DFT results

tetragonal Sn4SSeTe2 [P4mm, tetragonal] by GGA-PBEsol → V/N 28.2 Å³/atom
orthorhombic Co2N (dicobalt nitride) [Pnnm, orthorhombic] by GGA-PBEsol → computed band gap 0.00 eV
triclinic GaBiS2 [P-1, triclinic] by MACE-MPA-0 (machine-learned potential) → V/N 23.3 Å³/atom
CuAl2-type AgIn2 by DFT-LDA (remark: doubtful) → mean density of states in a window of roughly ±0.4 eV centred on E_F 0.365 states/eV per atom